compound & symmetry & functional & remark & min. optical phonon freq. at Γ (imag. as negative) [cm^-1] \\
\hline
ScSb2O4Cl & P4/mmm & SevenNet-l3i5 (machine-learned potential) & - & 58.26 \\
RuInF6 & R-3m & SevenNet-0 (machine-learned potential) & not the ground state & -73.69 \\